Computed values

When Cu3AsS4 (space group #31) (biaxial ε∥ = -0.8%, (001) plane) is calculated with PET-MAD-S 1.6 (machine-learned potential), the E(ε) − E(0) is 1.147 meV atom⁻¹ and the average in-plane normal stress (+ tensile, − compressive) is -1.316 GPa.

We ran PBEsol on MgCdSn2O6 (space group #31) (biaxial ε∥ = +0.75%, (001) plane) and found that its E(ε) − E(0) is 1.048 meV atom⁻¹ and its average in-plane normal stress (+ tensile, − compressive) is 2.175 GPa.

When Ge2TeSe (space group #160) (-3% biaxial strain parallel to (0001), zero out-of-plane strain) is calculated with PBEsol, the E(ε) − E(0) is 20.30 meV atom⁻¹ and the average in-plane normal stress (+ tensile, − compressive) is -4.648 GPa.

When Ba2TiSnO6 (space group #123) (biaxial ε∥ = +0.5%, (001) plane) is calculated with PBE, the E(ε) − E(0) is 0.514 meV atom⁻¹ and the average in-plane normal stress (+ tensile, − compressive) is 1.395 GPa.

We ran Tersoff (force field) on Ge3Si (space group #115) (+1.5% uniaxial deformation along [100], cell otherwise fixed) and found that its E(ε) − E(0) is 2.485 meV atom⁻¹ and its σ (uniaxial, tension positive) is 2.400 GPa.

When Mg3SnSi2N6 (space group P31m) (-1% biaxial strain in the (11-20) plane) is calculated with PBE, the E(ε) − E(0) is 2.215 meV atom⁻¹ and the average in-plane normal stress (+ tensile, − compressive) is -2.867 GPa.

We ran PBEsol on a freestanding sheet of SnSiS2Se2 (in-plane εxx = εyy = +1.5%) and found that its E(ε) − E(0) is 4.985 meV atom⁻¹ and its average in-plane stress σ2D (+ tensile, − compressive) is 1.500 N/m.

We ran MACE-MPA-0 (machine-learned potential) on SnSi4C5 (space group #160) (+1.6% uniaxial deformation along [0001], cell otherwise fixed) and found that its E(ε) − E(0) is 3.901 meV atom⁻¹ and its σ (uniaxial, tension positive) is 6.601 GPa.